{"formula": "wurtzite ZnO", "sg": "P63mc", "case": "Ag on Zn's site next to a vacancy of Zn, charge 0, spin 1/2, about Cs symmetry, nucleus: Zn with 4 O at 1.94 to 2.01 Å, 2.01 Å from the atom with the most spin", "xc": "r2SCAN on HSE06 geometries", "remark": "the isotropic part lacks core polarization", "isotropic hyperfine coupling constant of ⁶⁷Zn [MHz]": -18.6, "axial hyperfine parameter b(⁶⁷Zn) (where A∥ = a + 2b) [MHz]": -2.00}
{"formula": "indium gallium zinc oxide (InGaZnO4)", "sg": "P2/m", "case": "pair made of Li incorporated on the Zn sublattice and a F interstitial (Li_Zn–F_i), Ga and Zn ordered in rows, charge +1, spin 3/2, about C1 symmetry, nucleus: Zn with 4 O at 1.94 to 1.98 Å, 4.22 Å from the atom with the most spin", "xc": "r2SCAN on HSE06 geometries", "remark": "the isotropic part lacks core polarization", "isotropic hyperfine coupling constant of ⁶⁷Zn [MHz]": -7.88, "axial hyperfine parameter b(⁶⁷Zn) (where A∥ = a + 2b) [MHz]": 1.00}